DFT results

Crystal	Symmetry	Case	Theory	Result
ilmenite-type CaO3Pb	-	(0001) surface, against: water	r2SCAN	semilocal ionisation potential IP = E_vac − EV 4.71 eV; electron affinity (semilocal DFT) 2.63 eV
Cl6KRe	No. 15	-	r2SCAN	density 3.49 g/cc; E_hull (compound itself excluded from the hull) 0 meV per atom; cohesion energy 3.23 eV atom⁻¹; density of states at the Fermi level 0.47 per eV per atom